According to r2SCAN+rVV10, amorphous Si50Al29Hf21 oxide (remark: a learned potential made the glass) has a mass per unit volume of 3.99 g/cc.

According to r2SCAN+rVV10, amorphous Ta0.55Al0.45O2.05 (remark: a learned potential made the glass) has a Cahill-Pohl lower limit to the thermal conductivity at 300 K of 0.92 W/m·K, a Cahill-Pohl minimum thermal conductivity at high temperature of 1.0 W/m·K, a longitudinal sound speed cL of 4.72 km s⁻¹ and a transverse acoustic velocity of 2.65 km s⁻¹.

At the r2SCAN+rVV10 level, amorphous Nb68Ti32 oxide (remark: a learned potential made the glass; this method failed its lab check; its conductivities tend to be low) shows an Allen-Feldman thermal conductivity at 600 K of 1.02 W/m·K.

According to r2SCAN with HSE06's shift, amorphous Ta87Nb13 oxide (remark: a learned potential made the glass) has a computed optical band gap (Tauc) of 4.517 eV and a refractive index at 633 nm of 2.131.